[DFT-r2SCAN] In2SrBa2 (C2/m): minimum In–In interatomic distance = 2.88 angstrom, distance between the nearest strontium and indium atoms = 3.48 angstrom, distance between the nearest barium and indium atoms = 3.49 angstrom
[DFT-r2SCAN] FrZn2F6 (P-31m): bare Drude plasma energy = 0.34 eV, lowest bare plasma energy over all polarisations = 0.18 eV, lowest plasmon energy = 0.75 eV, optical transparency window width ΔE above the plasmon = 0.22 eV, solar-weighted absorptance of an optically thick sample = 85 %, daylight transmittance of a 10 nm film = 84 %
[r2SCAN + SOC] beta-Cd2O3H3Cl: hole-band spin splitting = 0.00 meV, linear spin-splitting coefficient for holes = 0.00 eV Å, spin-orbit-induced spin splitting in the conduction band = 0.00 meV, conduction-band spin-splitting coefficient α = 0.00 eV Å
[r2SCAN+rVV10] Bi3Pt4Ba2Sb (P-4m2): unscreened plasma frequency = 3.65 eV, Fermi velocity v_F (rms) = 4.91 ×10⁵ m/s, ρ_0 × λ = 21.0 ×10⁻¹⁶ Ω m², ħω_p,min = 1.88 eV, maximum plasma frequency = 4.27 eV, resistivity–mean free path product along the best axis = 15.5 ×10⁻¹⁶ Ω m²
[DFT-r2SCAN] SnInCa2 (P4/mmm): distance between the nearest calcium and tin atoms = 3.31 angstrom, distance between the nearest calcium and indium atoms = 3.34 angstrom
[DFT-HSE06] CuAgF3 (P63/mmc): maximum absolute local magnetic moment on Cu (atomic-sphere integration) = 0.79 Bohr magnetons
[DFT-r2SCAN] Al3FeY3Si2 (P-62m): distance between the nearest iron and aluminum atoms = 2.62 angstrom, distance between the nearest aluminum and silicon atoms = 2.73 angstrom, distance between the nearest yttrium and iron atoms = 2.84 angstrom
[DFT-r2SCAN] Ga2Ca5P6 (Pbam): mean atoms-in-molecules (AIM) basin volume for Ca = 13.6 Å³, mean atoms-in-molecules (AIM) basin volume for Ga = 15.6 Å³, mean atoms-in-molecules (AIM) basin volume for P = 31.0 Å³
[DFT-r2SCAN] AlFeMn2C (P4/mmm): N_3d(E_F) of Mn in states/(eV·Mn atom) = 0.39, N_3d(E_F) of Fe in states/(eV·Fe atom) = 0.38, N_3p(E_F) of Al in states/(eV·Al atom) = 0.13, N_2p(E_F) of C in states/(eV·C atom) = 0.13
[DFT-r2SCAN] GaAg2La (Amm2): mean atoms-in-molecules (AIM) basin volume for La = 22.8 Å³, mean atoms-in-molecules (AIM) basin volume for Ag = 22.3 Å³, mean atoms-in-molecules (AIM) basin volume for Ga = 20.2 Å³
[r2SCAN+rVV10] RbI3 (Pnma): electron m* (∥ a) = 1.2 m0, electron effective mass along c = 1.6 m0, m_e*[010] = 4.4 m0
[DFT-r2SCAN] Pd5LuP (P4/mmm): formation enthalpy = -0.82 eV atom⁻¹
[DFT-r2SCAN] Y4Mg3Zn (P4/mmm): zinc electric field gradient (V_zz) = -0.68 ×10²¹ V/m², EFG asymmetry parameter η at the Zn site = 0.00, unsigned quadrupole coupling constant (QCC) of Zn = 2.00 MHz, highest NQR transition frequency for Zn = 0.601 MHz
[DFT-r2SCAN] GaPt12Pd3 (P4/mmm): d ln M/d ln V = 8.50, bulk modulus −V(∂P/∂V) = 247 GPa
[DFT-r2SCAN] NbAsO4 (Pnna): 2p orbital population per O atom (occupied states) = 4.9, centroid of the occupied O 2p PDOS (E_VBM = 0) = -2.90 eV
[DFT-HSE06] PuAgRbCl5 (C2/c): computed E_g^dir = 3.50 eV
[DFT-r2SCAN] Pt2Ag3Au3 (Immm): DOS at E_F with SOC = 0.41 per eV per atom
[DFT-r2SCAN] RhNiBaSb2 (I-4m2): N(E_F) = 0.75 per eV per atom
[r2SCAN+U] V2Si2O7 (Fd-3m): n-type DOS effective mass = 4.4 m0, conduction band effective density of states N_c at 300 K = 2.3e+20 per cm³, energy distance to the next-lowest conduction band with the same spin orientation = 0.00 eV, energy distance to the bottom of the conduction band of opposite spin = 1.09 eV, effective mass of a hole (m*_h) = 3.1 m0, m*_DOS,h = 6.1 m0
[DFT-r2SCAN] Sr2Ga3Sn (Fmmm): bare Drude plasma energy = 2.25 eV, lowest bare plasma energy over all polarisations = 2.05 eV, lowest plasmon energy = 11.93 eV, solar-weighted absorptance of an optically thick sample = 55 %, daylight transmittance of a 10 nm film = 20 %, hyperbolic bandwidth = 0.00 eV
[DFT-r2SCAN] IrScGe (P4/nmm): mean imaginary part of the interband dielectric function from 800 to 2500 nm = 27
[DFT-r2SCAN] Fe2U3Si7 (Cmmm): DOS at E_F with SOC = 0.68 per eV per atom
[r2SCAN+rVV10] CoOs(NH3)6(SCN)6 (P-1): single-crystal elastic constant C24 = -1.5 GPa, single-crystal elastic constant C25 = 0.2 GPa, single-crystal elastic constant C26 = -0.2 GPa, single-crystal elastic constant C34 = 0.9 GPa, single-crystal elastic constant C35 = -1.3 GPa, single-crystal elastic constant C36 = -0.1 GPa
[DFT-r2SCAN] Sr2Mg12Ag7 (P-6): volume per atom = 22.6 Å^3/atom